Formula	Symmetry	System	Functional	Remark	Result	observed
AgNCO	P2₁/m, No. 11	sheet, layer number N = 1	vdW-DF-C09	-	ionization potential (IP) 7.1 eV	-
FeGa3	P42/mnm	Nb substituting for Fe, 1 in 8	r2SCAN	doubtful	total spin magnetic moment of the cell 1 μ_B; largest atomic spin magnetic moment 1.439 μ_B	-
CaAuAs	P6₃mc, No. 186	(112̄0)-oriented surface, 6.6 Å thick layer	HISS	-	computed lowest direct bandgap 2.273 eV	-
HgGe₂S₂	R3̄m, No. 166	(112̄0)-oriented surface, 7.1 Å thick layer	r2SCAN	-	average distance from each atom to its closest neighbor 2.454 Å; film thickness measured between the outermost atomic centers 5.336 Å; separation of the closest pair of atoms 2.252 Å	-
Zr₃Se₂Te₄	P3̄m1, No. 164	substitutional tantalum impurity at the zirconium site (Ta_{Zr}) (next to 6 Te), substituted fraction x = 1/12	LDA	-	average DOS within approximately ±0.4 eV of the Fermi level 0.354 states/eV per atom	-
Cu₃V₂O₈	P2₁/c, No. 14	-	SOGGA11	not the ground state; doubtful: it includes the strain energy of another functional's geometry	ΔHf -1.1 eV/atom	-
CdO	Pm3̄n, No. 223	(111)-oriented surface, 3.6 Å thick layer	HSE06	-	computed lowest direct bandgap 3.083 eV	bulk CdO (Fm-3m): smallest direct gap = 2.28 eV
Al₅P₂AsSb₂	Imm2, No. 44	-	r2SCAN+rVV10	doubtful: it includes the strain energy of another functional's geometry	ΔHf -0.5 eV/atom	-
Cu₃AgBr₂Cl₆	Cm, No. 8	-	r2SCAN+D3(BJ)	doubtful: a missing or small moment may come from starting with too little spin, or none	net magnetization 0.2 μB/atom	-
Mg₄In₄Sn	I4/mmm, No. 139	-	MACE-MPA-0 (machine-learned potential)	-	elastic stiffness constant C44 9.18 GPa; Voigt-Reuss-Hill Poisson ratio ν_VRH 0.400; polycrystalline longitudinal sound velocity 3.142 km s⁻¹; isotropic aggregate VS 1.282 km s⁻¹; Debye temperature ΘD from the average sound velocity 148.9 K	-
Y₄Sb₃Bi	Pm3̄m, No. 221	neutral native bismuth interstitial (Biᵢ), 32-atom cell, μi = μi(pure element)	SevenNet-l3i5+D3(BJ) (machine-learned potential)	-	energy of formation 3.2 eV	-
Ti2C	Fd-3m	B substituting for C, 25% B	HSE06	-	average DOS within approximately ±0.4 eV of the Fermi level 0.418 states/eV per atom	-